Calculated properties

formula, space group, method, L* (CIELAB colour), CIE 1976 a* coordinate, b*, chroma in the CIE L*a*b* colour space
In6HfLa, P4/mmm, DFT-r2SCAN, 85, -1, 3, 3
Cu4ZrYSi4, P4/mmm, DFT-r2SCAN, 78, -1, 4, 4
LaAu8Ga4, I4/mmm, DFT-r2SCAN, 87, 1, 8, 8
AlPd5Sc, P4/mmm, DFT-r2SCAN, 80, -3, -2, 4
Ir3SrSi7, R-3c, DFT-r2SCAN, 71, 3, -3, 4
Zn11Zr3, Immm, DFT-r2SCAN, 75, 2, 6, 7
ScAu3Zn2, P-3m1, DFT-r2SCAN, 83, 1, 7, 7
Hf2BC, Cmcm, DFT-r2SCAN, 72, 0.00, 4, 4
CrBiSe2, R-3m, r²SCAN+rVV10, 72, -2, 1, 2
Ga3Ni4La2, Cmce, DFT-r2SCAN, 79, 1, 3, 4
Al3Pt2Ba, Cmcm, DFT-r2SCAN, 76, 2, 5, 5
Rh2TiY, P4/mmm, DFT-r2SCAN, 76, -3, 3, 5
NbTiC2, P4/mmm, DFT-r2SCAN, 66, 1, -8, 8
AlMgSr2, Fm-3m, DFT-r2SCAN, 85, -7, 1, 7
Ca2Zn4Ga3Sn, P-4m2, DFT-r2SCAN, 80, -1, 0.00, 1
CoZrSc2, P4/mmm, DFT-r2SCAN, 78, -3, 3, 5
SnCdAsP, R3m, r²SCAN+rVV10, 64, 3, -2, 3
ordered CaAu2In0.5Ga1.5, P-4m2, DFT-r2SCAN, 87, -4, 6, 7
IrRh5Mg6, Immm, DFT-r2SCAN, 78, 3, 4, 5
RhSr2As2, C2/m, r²SCAN+rVV10, 65, 5, 3, 6
In3ZnPt12, P4/mmm, DFT-r2SCAN, 86, -4, 6, 7
Sn4Ag4Y2La, Immm, DFT-r2SCAN, 75, 1, -3, 3
YPt2Si2, Fmmm, DFT-r2SCAN, 77, -1, 4, 4
Rh2Se, Cmcm, r²SCAN+rVV10, 80, 1, -3, 4